Computed values

Compound; Symmetry; System; Method; Remark; Result
V₄InC₃; #194; +1.5% biaxial strain in the (0001) plane; PET-OMAD-S (machine-learned potential); -; "strain energy Es 5.151 meV/atom; mean in-plane stress σ∥ (positive = tensile) 4.971 GPa"
ScBiAl₂O₆; #146; -1.6% uniaxial strain along [1-100]; DFT (PBE); -; "strain energy Es 2.345 meV/atom; axial stress under uniaxial loading (tensile positive) -4.207 GPa"
sphalerite (zinc(II) sulfide); -; +0.75% biaxial strain in the (110) plane; PET-OMat-S (machine-learned potential); -; "strain energy Es 0.980 meV/atom; mean in-plane stress σ∥ (positive = tensile) 1.016 GPa"
gallium(III) nitride; -; +2.4% biaxial strain in the (11-20) plane; DFT (PBE); -; "strain energy Es 15.31 meV/atom; mean in-plane stress σ∥ (positive = tensile) 8.341 GPa"
RhIr3O8; Cmmm; +2% biaxial strain in the (001) plane; MACE-MPA-0 (machine-learned potential); -; "strain energy Es 9.550 meV/atom; mean in-plane stress σ∥ (positive = tensile) 6.698 GPa"
In₇PAs₆; #146; +3% biaxial strain in the (11-20) plane, other dimensions held; PET-OMat-S (machine-learned potential); -; "strain energy Es 18.31 meV/atom; mean in-plane stress σ∥ (positive = tensile) 3.093 GPa"
Ba₂MnVSb₄; #119; +3% biaxial strain in the (001) plane, other dimensions held; MACE-MPA-0 (machine-learned potential); not the ground state; "strain energy Es 14.54 meV/atom; mean in-plane stress σ∥ (positive = tensile) 2.361 GPa"
Si₇C; #215; -4.5% biaxial strain in the (001) plane, other dimensions held; CHGNet 0.3.0 (machine-learned potential); -; "strain energy Es 52.84 meV/atom; mean in-plane stress σ∥ (positive = tensile) -10.99 GPa"
Si₃C₅; -; nanosheet, -0.8% biaxial strain in its plane; DFT (LDA); -; "strain energy Es 2.398 meV/atom; avg. in-plane σ2D (tension > 0) -2.561 N/m"
CoNi₃; #166; -1.5% uniaxial strain along [0001], other dimensions held; PET-OMat-S (machine-learned potential); -; "strain energy Es 2.958 meV/atom; axial stress under uniaxial loading (tensile positive) -5.981 GPa"
titania; #152; -0.5% uniaxial strain along [0001]; DFT (PBE); -; "strain energy Es 0.084 meV/atom; axial stress under uniaxial loading (tensile positive) -0.224 GPa"
Hf2ZrTiSi4; Pm; -1.5% biaxial strain in the (100) plane; PET-OMAD-S (machine-learned potential); -; "strain energy Es 7.117 meV/atom; mean in-plane stress σ∥ (positive = tensile) -4.778 GPa"